Computed values

With DFT-PBEsol, we obtain for MgS [P42/mnm] a κl,avg (300 K) of 14.36 W/mK, a basal-plane (⊥ c) lattice thermal conductivity at T = 300 K of 12.96 W/mK, a lattice contribution to the c-axis thermal conductivity at 300 K of 17.17 W/mK and an orientation-averaged phonon thermal conductivity at 300 K for isotopically pure material of 14.74 W/mK.